Compound; Symmetry; Method; Magnetic moment [μB per atom]
V3W4Mo4; C2/m, monoclinic; r2SCAN; 0.00